Simulation summary

We ran r2SCAN+rVV10 on Sn4SSeTe6 (Pm) (remark: doubtful: it includes the strain energy of another functional's geometry) and found that its E_form is -0.10 eV atom⁻¹. When Zr2NS (P4/mmm) is calculated with DFT (PBE), the E_form is -1.26 eV atom⁻¹. We ran SevenNet-l3i5 (machine-learned potential) on RbB3C5 (Amm2) and found that its E_form is 0.08 eV atom⁻¹. We ran DFT (PBE) on Al2PAs (R3m) and found that its E_form is -0.55 eV atom⁻¹. We ran DFT (PBE) on Mn2MgB2 (Cmmm) and found that its E_form is -0.30 eV atom⁻¹. We ran PBE+D3(BJ) on BVCSi (R3m) and found that its E_form is -0.08 eV atom⁻¹. When B8N6PAs (Pmm2) is calculated with PBE+D3(BJ), the E_form is -0.37 eV atom⁻¹. We ran PET-OMat-S (machine-learned potential) on MnFe2Pd3 (P2/m) and found that its E_form is -0.10 eV atom⁻¹. We ran PET-OMAD-S (machine-learned potential) on Mg2Hg2SeTe3 (Fmm2) and found that its E_form is -0.52 eV atom⁻¹. When Cu2HgPbTe4 (I-42m) is calculated with PET-MAD-S 1.6 (machine-learned potential), the E_form is -0.16 eV atom⁻¹. When NbWMo2S8 (P3m1) is calculated with DFT-LDA (remark: doubtful: it includes the strain energy of another functional's geometry), the E_form is -1.10 eV atom⁻¹. We ran DFT (PBEsol) on BaTiAg2Sb4 (P4mm) and found that its E_form is -0.28 eV atom⁻¹.